Simulation summary

With r2SCAN+rVV10, we obtain for Rb3Cd7TlIn3Sb13 [R3m] a volume of 32.8 Å³ per atom.